trigonal GaFeRbF6 (P312); MACE-MPA-0 (machine-learned potential); lowest zone-center optical phonon frequency (negative if imaginary) 66.38 cm-1
rhombohedral AgYSTe (R-3m), using the YAuSTe cell parameters; r²SCAN+rVV10; electron band mass 0.72 m_0
hexagonal Fe6BGe2 (P-62m); AM05; density of states N(E) averaged over approximately EF ± 0.2 eV 0.526 states/eV per atom; spin polarization near the Fermi level -37.96 %; maximum local spin moment 2.172 μB
tetragonal MoW4Ge3 (I4/mcm); optPBE-vdW; theoretical energy gap 0.00 eV
hexagonal CdCsCO3F (P-6m2); GGA-PBEsol (remark: doubtful); hole effective mass mh* harmonically averaged over directions 5.346 m_0
tetragonal WTiN (P4/nmm); HSE; lowest zone-center optical phonon frequency (negative if imaginary) 140.2 cm-1
orthorhombic Pd2Ni2Pt4Li (Imm2); PET-OMat-S (machine-learned potential); Hill-averaged shear modulus GH 73.08 GPa; VRH-averaged elastic modulus E 192.7 GPa; VRH Poisson's ratio 0.319; longitudinal sound speed in the polycrystalline material 4.329 km/s; transverse sound velocity vt of the polycrystalline aggregate 2.233 km/s; Debye temperature from elastic constants 308.4 K
trigonal Al2NbV3N2 (P3m1); r²SCAN; volume per atom 12.1 Å3/atom
Mn3Cu2Cd3 (Immm); GGA-PBEsol; magnetization M 1.36 μB per atom
AgNiF4 (P21/c), spins parallel; HSE; maximum local spin moment 1.646 μB
orthorhombic BiInHf4 (Cmmm); r²SCAN+rVV10; density of states N(E) averaged over approximately EF ± 0.2 eV 0.511 states/eV per atom
tetragonal Mn2PdFeN (P4/mmm); rSCAN; magnetization M 2.11 μB per atom